DFT results

According to PBE+D3(BJ), ordered GaSe₀.₅S₀.₅ (R3m, rhombohedral) has a V/N of 23.0 Å^3/atom.